Simulation summary

one Ta atom on a free-standing octahedral (1T) PtS2 monolayer missing one S atom from the upper face and a nearest S atom from the lower face, adatom at its binding site | r²SCAN+rVV10 | Bader partial charge of tantalum: 1.44 e | local magnetic moment on the Ta atom from Hirshfeld partitioning: 0.90 Bohr magnetons | net magnetic moment (spin): 1 Bohr magnetons | r_min(Ta–Pt): 2.42 Å
amorphous Al2O3 with 7.2 OH per nm², Ta atom (in C10H31N5Ta; bonded to 5 N, and to O of the surface) of reacted Ta(NMe2)5 (turned into C10H31N5Ta (with H from the slab, on O)), coverage 0.45 per nm² | r²SCAN on r²SCAN+rVV10 geometries (remark: one small patch, and a learned potential made the glass; the surface is metastable, as it has a lower form; other products may be lower) | Q_Bader of Ta (ground state): 2.65 e | final-state partial charge on Ta from Bader analysis, including the charge of the core hole: 2.35 e | change in adsorbate Bader electron population from the ground state to the core-hole state (overestimates electron transfer): 0.13
distorted cubic TaN(100) without adsorbates, surface Ta atom (bonded to 5 N, and to F and Mo of the adsorbate; 0.2 Å below the adsorbate-free surface's top heavy atom) beside reacted MoF6 (split into F5Mo (on N and Ta) and F (on Ta)), coverage = 0.65/nm2 | r²SCAN on r²SCAN+rVV10 geometries (remark: the thin slab distorts; the surface is metastable, as it has a lower form; other products may be lower) | Q_Bader of Ta (ground state): 2.15 e | final-state partial charge on Ta from Bader analysis, including the charge of the core hole: 1.74 e
TaAl3 [I4/mmm], D022 structure | r2SCAN | Bader charge of Ta (on the site beside 12 Al): -1.48 e | Bader charge of Al (on the site beside 4 Ta and 8 Al): 0.58 e